Crystal  Space group  Functional  Mean Sn–neighbor distance (3 nearest neighbors) [Å]
triclinic ordered Sn1.5SiGe0.5C2  P1, No. 1  PBE  2.247